First-principles data

formula; symmetry; case; theory; density of states within about 0.2 eV of the Fermi level [states/eV per atom]; energy relative to the unstrained cell [meV/atom]; uniaxial stress, positive in tension [GPa]
AlCu; P6/mmm, No. 191; -1.2% [1-100] uniaxial strain; HSE06; 0.254; 0.364; -1.225